With HSE06@PBE, we obtain for Ag1 B2 Na1 Se4 (I422, #97) (external pressure of 4 GPa) a calculated electronic band gap of 1.73 eV.

With r2SCAN+D3(BJ), we obtain for Al1 As4 B3 (Imm2, #44) a calculated electronic band gap of 0.17 eV.

Calculations on Cl2 P2 Sc1 Ta1 (P-6m2, #187) with LDA (VWN) yield a calculated electronic band gap of 0.00 eV.

Calculations on Ba1 Ca1 O8 W2 (I-4, #82) (external pressure of 15 GPa) with PBE0@PBE yield a calculated electronic band gap of 6.60 eV.

Calculations on Mo2 Se6 Te2 Ti1 W1 (Cm, #8) (+0.5% (100) biaxial strain) with PBE+D3(BJ) yield a calculated electronic band gap of 0.00 eV.

With HSE03, we obtain for Ge1 O4 Si1 (Cmmm, #65) (+2.4% [100] uniaxial strain) a calculated electronic band gap of 4.29 eV.

Calculations on Al2 Bi1 La1 O6 (R32, #155) with SCAN yield a calculated electronic band gap of 2.88 eV.

With HSE06@PBE, we obtain for Ba1 O6 Pb1 Zr2 (P4/mmm, #123) (-0.8% [001] uniaxial strain) a calculated electronic band gap of 4.80 eV.